DFT results

DD-RSH-CAM predicts that the Ar$_{\mathrm{i}}$ defect in tetraboron carbide in Cm, monoclinic (remark: the guest may have taken a host atom's site) has a nearest-neighbour distance d$_{NN}$ of Ar (neighbour: C), charge +2 of 1.70 angstrom, a nearest-neighbour distance d$_{NN}$ of Ar (neighbour: C), charge 0 of 1.71 angstrom and a nearest-neighbour distance d$_{NN}$ of Ar (neighbour: C), charge -2 of 1.73 angstrom.